Calculated properties

OFR2 predicts that hexagonal Y<sub>3</sub>Au<sub>5</sub> [P-62m] has a formation energy of -0.8 eV atom⁻¹. GAM predicts that tetragonal Ta<sub>3</sub>WMo<sub>2</sub> [P4/mmm] (remark: doubtful: it includes the strain energy of another functional's geometry) has a formation energy of -0.1 eV atom⁻¹. DFT (PBEsol) predicts that hexagonal Fe<sub>3</sub>PbGe<sub>2</sub> [P6/mmm] has a formation energy of 0.0 eV atom⁻¹. DFT (PBEsol) predicts that Zr2Pt2AlBi [I-42d] has a formation energy of -0.9 eV atom⁻¹. optB86b-vdW predicts that orthorhombic PtAgGa<sub>2</sub> [Pmc2<sub>1</sub>] (remark: doubtful: it includes the strain energy of another functional's geometry) has a formation energy of -0.3 eV atom⁻¹. rVV10 predicts that tetragonal LaRhPdP<sub>2</sub> [P4/nmm] (remark: doubtful: it includes the strain energy of another functional's geometry) has a formation energy of -1.0 eV atom⁻¹. DFT (PBEsol) gives AgGaSe2O8 [C2/m] a formation energy of -0.8 eV atom⁻¹. TM predicts that monoclinic Sr<sub>2</sub>Ag [C2/m] (remark: doubtful: it includes the strain energy of another functional's geometry) has a formation energy of -0.1 eV atom⁻¹. r2SCAN+D3(BJ) gives orthorhombic Ag<sub>2</sub>SnSTe<sub>2</sub> [Cmc2<sub>1</sub>] a formation energy of -0.2 eV atom⁻¹. DFT-LDA gives monoclinic In<sub>3</sub>GaSe<sub>4</sub> [Cm] (remark: doubtful: it includes the strain energy of another functional's geometry) a formation energy of -0.5 eV atom⁻¹. HSE06+D3(BJ) predicts that a sheet of Bi2Sb4S4Te5 [Cm] (1 layer) (remark: doubtful: it includes the strain energy of another functional's geometry) has a formation energy of -0.1 eV atom⁻¹. r2SCAN+rVV10 predicts that double perovskite Ca<sub>2</sub>AlTaO<sub>6</sub> has a formation energy of -3.4 eV atom⁻¹. DFT-LDA predicts that rhombohedral Ge<sub>5</sub>Si<sub>4</sub>C [R3m] (remark: doubtful: it includes the strain energy of another functional's geometry) has a formation energy of 0.3 eV atom⁻¹. WC gives rhombohedral Sr<sub>3</sub>V<sub>2</sub>O<sub>8</sub> [R-3m] (remark: doubtful: it includes the strain energy of another functional's geometry) a formation energy of -3.1 eV atom⁻¹. optB86b-vdW gives orthorhombic MoWCl<sub>6</sub>Br<sub>2</sub> [Imm2] (remark: doubtful: it includes the strain energy of another functional's geometry) a formation energy of -1.0 eV atom⁻¹. PET-OMat-S (machine-learned potential) gives hexagonal Au<sub>3</sub>Ag<sub>3</sub>Al<sub>2</sub> [P-62m] a formation energy of -0.2 eV atom⁻¹. HSE06 hybrid DFT gives rhombohedral Pd<sub>2</sub>Ni<sub>2</sub>Zn<sub>3</sub> [R-3m] (remark: doubtful: it includes the strain energy of another functional's geometry) a formation energy of -0.4 eV atom⁻¹. MACE-MPA-0 (machine-learned potential) gives laurionite-type SrHOI a formation energy of -2.0 eV atom⁻¹. mBEEF gives rhombohedral V<sub>2</sub>CAs<sub>2</sub> [R-3m] (remark: doubtful: it includes the strain energy of another functional's geometry) a formation energy of -0.4 eV atom⁻¹. HSE06 hybrid DFT gives BaAg2Zn2 [I4/mmm] (remark: doubtful: it includes the strain energy of another functional's geometry) a formation energy of -0.2 eV atom⁻¹. HSE06 hybrid DFT gives monoclinic AgIBr<sub>2</sub> [C2/m] a formation energy of -0.3 eV atom⁻¹. r2SCAN+D3(BJ) predicts that a 2D slab of monoclinic Hf<sub>3</sub>Ti<sub>2</sub>Se<sub>10</sub> [C2/m] (number of layers: 1) has a formation energy of -1.4 eV atom⁻¹. r2SCAN+rVV10 gives orthorhombic BaScCuSe<sub>3</sub> [Cmcm] a formation energy of -1.8 eV atom⁻¹. optB86b-vdW gives monoclinic Sc<sub>3</sub>Au<sub>2</sub>AlZn<sub>3</sub> [Cm] (remark: doubtful: it includes the strain energy of another functional's geometry) a formation energy of -0.6 eV atom⁻¹. r2SCAN+D3(BJ) gives Nb3Ag2 [I4/mmm] a formation energy of 0.1 eV atom⁻¹. r2SCAN+rVV10 predicts that monoclinic FeRhS<sub>4</sub> [P2<sub>1</sub>/c] (remark: doubtful: it includes the strain energy of another functional's geometry) has a formation energy of -0.6 eV atom⁻¹. MACE-MPA-0 (machine-learned potential) predicts that monoclinic BaSn<sub>2</sub>O<sub>3</sub> [C2/c] has a formation energy of -1.9 eV atom⁻¹. HSE06 hybrid DFT gives tetragonal LaNiGe<sub>3</sub> [I4mm] (remark: doubtful: it includes the strain energy of another functional's geometry) a formation energy of -0.7 eV atom⁻¹. r2SCAN+SOC predicts that Rh3Cu7 [C2/m] (remark: doubtful: it includes the strain energy of another functional's geometry) has a formation energy of 0.1 eV atom⁻¹. r2SCAN+D3(BJ) gives H2HgNBr [Pmma] a formation energy of -0.4 eV atom⁻¹. DFT (PBEsol) gives Sr4Ag4Te3SBr4 [I4mm] a formation energy of -1.2 eV atom⁻¹. DFT (PBEsol) predicts that La3CoGa3Sn2 [P-62m] has a formation energy of -0.6 eV atom⁻¹.